First-principles data

DFT (r2SCAN) gives monoclinic Ge5HfN8 (space group Pm) a theoretical minimum direct energy gap of 1.833 eV. DFT (PBE) gives Al2CS (space group R3m) (-2.4% biaxial strain in the (0001) plane) a strain energy per atom of 15.95 meV atom⁻¹ and an average in-plane stress (tensile positive) of -7.082 GPa. optB88-vdW gives rhombohedral Au2AgSb (space group R-3m) (at 4.5 GPa) a V/N of 19.8 Å³/atom. MACE-MPA-0 (machine-learned potential) gives rhombohedral Fe2Zr2AsI (space group R3m) (at 5 GPa) a V/N of 16.7 Å³/atom. LAK predicts that hexagonal MoTiSe2Te2 (space group P-6m2) has a mean density of states in a window of roughly ±0.2 eV centred on EF of 0.393 states/eV per atom. PET-OMAD-S (machine-learned potential) predicts that hexagonal GaLuO3 (space group P63/mmc) (remark: without LO-TO splitting) has a top zone-centre optical mode of 628 cm-1. TPSS predicts that tetragonal GeScInSe4 (space group I-4m2) has a mean density of states in a window of roughly ±0.2 eV centred on EF of 0.189 states/eV per atom. DFT-LDA predicts that InGa3B2N6 (space group P3m1) (remark: doubtful: it includes the strain energy of another functional's geometry) has an enthalpy of formation of -0.43 eV per atom.